Computed values

Task: estimate the DFT (r2SCAN) result for the (11-20) surface of NiCu2Al (R3m) (5.2 Å film).
Answer: average nearest-neighbor distance 2.388 Å, slab thickness between the outermost nuclei 4.224 Å and min. internuclear distance 2.306 Å

Task: estimate the DFT (r2SCAN) result for a Ga-for-Zn substitution (Ga(Zn)) in Zn4B6O13 (I-43m, #217) (1 of 8 replaced).
Answer: total magnetization of the cell 1 μ_B and largest atomic spin magnetic moment 0.179 μ_B

Q: What does PBEsol+SOC give for a (110)-oriented slab of MgLaYAl (t ≈ 8 Å, outermost La atoms replaced with Ce)?
A: The magnetization M is 0.23 Bohr magnetons per atom.

Task: estimate the PET-OMAD-S (machine-learned potential) result for CsAgCdTe2 (I-4m2, #119) (remark: without LO-TO splitting).
Answer: highest optical phonon frequency at Γ 142 cm^-1

Task: estimate the HSE06+D3(BJ) result for an isolated sheet of MoVS3Se (Cm, #8) (2 monolayers).
Answer: average DOS within approximately ±0.2 eV of the Fermi level 0.328 states/eV per atom

Q: What does DFT (PBEsol) give for a Pd-for-Cu substitution (Pd(Cu)) (next to 4 Ag and 8 Al) in AgCu3Al12 (Fmmm, #69) (1 of 6 replaced) (remark: doubtful: it relaxed to a cell whose proportions differ from the given one's by over 8%)?
A: The ΔE_sub is -1.33 eV.

Task: estimate the DFT (r2SCAN) result for a Zn-for-Al substitution (Zn(Al)) in AgAlSiS4 (I-4, #82) (1 of 5 replaced).
Answer: a-axis lattice constant 5.745 Å, unit-cell parameter c 9.355 Å, mean dopant–neighbour distance over the 4 closest atoms 2.323 Å and volumetric strain based on volume per atom 0.086 %

Q: What does DFT (r2SCAN) give for Hg2Zn2S2TeSe (Cm, #8)?
A: The E_mix (ref. HgZnSSe and HgZnSTe, both Cm) is 5.778 meV atom⁻¹.

Task: estimate the hybrid DFT (HSE06) result for Nb2TiC3 (C2/m, #12) (remark: doubtful: it includes the strain energy of another functional's geometry).
Answer: formation energy per atom -0.83 eV per atom

Q: What does MACE-MPA-0 (machine-learned potential) give for Sr2AlO4 (I4/mmm)?
A: The compression modulus is 101 GPa.

Task: estimate the DFT (r2SCAN) result for a Zn-for-Cu substitution (Zn(Cu)) in BaCu2O2 (I41/amd, #141) (1 of 12 replaced) (remark: doubtful: the moment doesn't fit the electron count, so bands are partly filled on this k-mesh).
Answer: total magnetization of the cell 0.779 μ_B and largest atomic spin magnetic moment 0.087 μ_B

Task: estimate the DFT (PBEsol) result for HfTiInAl (I4/mmm).
Answer: volume 18.3 Å³ per atom

Task: estimate the DFT (LDA) result for Cr3Ir (Pm-3n).
Answer: average DOS within approximately ±0.4 eV of the Fermi level 1.315 states/eV per atom

Task: estimate the DFT (PBEsol) result for B4P2AsSb (R3m, #160).
Answer: calculated direct gap Eg,dir 1.602 eV

Task: estimate the hybrid DFT (HSE06) result for LaRuGe(100) surface (P4/nmm, #129) (12.9 Å thick).
Answer: average DOS within approximately ±0.2 eV of the Fermi level 0.490 states/eV per atom

Task: estimate the DFT (LDA) result for the (010) surface of Zn5S2SeTe2 (Cm) (6.0 Å film).
Answer: E_vac − E_VBM 5.85 eV

Task: estimate the DFT (r2SCAN) result for Mg3YPd4 (P4/mmm, #123).
Answer: a-axis lattice constant 4.657 Å and unit-cell parameter c 6.378 Å

Task: estimate the SOGGA result for La2YIn3S6 (C2/m, #12) (remark: doubtful: it includes the strain energy of another functional's geometry).
Answer: formation energy per atom -1.34 eV per atom

Q: What does DFT (PBEsol) give for Hf2Cu3Ga (Fmmm)?
A: The average DOS within approximately ±0.4 eV of the Fermi level is 0.650 states/eV per atom.

Q: What does r2SCAN+D3(BJ) give for a Ga-for-Mg substitution (Ga(Mg)) in MgCuP (P63/mmc, #194) (x_Ga = 5.56%)?
A: The average DOS within approximately ±0.4 eV of the Fermi level is 0.086 states/eV per atom.

Task: estimate the N12-SX result for In4AlAs5(100) surface (I-4, #82) (14.2 Å thick).
Answer: E_vac − E_VBM 4.79 eV

Q: What does HISS give for In substituting for Pd (next to 3 Au, 5 Mg and 4 Pd) in Mg4Pd5Au4 (P-1) (1 in 10)?
A: The average DOS within approximately ±0.4 eV of the Fermi level is 0.245 states/eV per atom.

Q: What does DFT (r2SCAN) give for ScTi2Ru3 (P4/mmm, #123)?
A: The volume is 15.0 Å³ per atom.

Q: What does DFT (r2SCAN) give for V2MoFe (P4/mmm, #123)?
A: The average DOS within approximately ±0.4 eV of the Fermi level is 0.713 states/eV per atom.

Q: What does r2SCAN+rVV10 give for V6Mo2Mn (C2/m, #12)?
A: The calculated bandgap energy is 0.00 eV.

Q: What does DFT (LDA) give for SiGe (P21/m)?
A: The calculated direct gap Eg,dir is 0.469 eV.

Q: What does DFT (PBEsol) give for Ba2CaNbO6(010) surface (C2/m, #12) (11.9 Å thick)?
A: The average DOS within approximately ±0.2 eV of the Fermi level is 0.985 states/eV per atom.

Task: estimate the DFT (r2SCAN) result for neutral antisite Cr on the Zn sublattice (Cr(Zn)) in CrCo2Zn2 (I4/mmm, #139) (25 atoms per supercell) (remark: doubtful: the cells may be in different spin or electronic states, so their differences needn't come from the stated change).
Answer: average DOS within approximately ±0.4 eV of the Fermi level 0.680 states/eV per atom and total magnetization of the cell 6.2 μ_B

Task: estimate the optB88-vdW result for a neutral Se vacancy (site 3 of 4) in ZrPtSe2Te2 (P3m1) (36-atom cell, from the pure elements) (remark: doubtful: it includes the strain energy of another functional's geometry).
Answer: E_f 3.27 eV

Task: estimate the DFT (PBEsol) result for the (111) surface of Y6Al2N (Fm-3m) (11.0 Å film).
Answer: vacuum work function 3.57 eV

Task: estimate the DFT (PBEsol) result for CoCuIn3 (P3m1, #156).
Answer: elastic stiffness coefficient c33 208.9 GPa, elastic stiffness coefficient c44 51.32 GPa, Poisson's ratio νH in the Hill approximation 0.294, speed of sound (longitudinal, polycrystalline) 4.381 km s⁻¹, transverse acoustic velocity vT in polycrystalline form 2.365 km s⁻¹ and Debye temperature (elastic) 301.1 K

Q: What does r2SCAN+SOC give for a Mo-for-Ti substitution (Mo(Ti)) (site 1 of 6) in Ti2CN (P3m1, #156) (1 of 24 replaced) (remark: doubtful: it includes the strain energy of another functional's geometry)?
A: The ΔE_sub is 2.65 eV.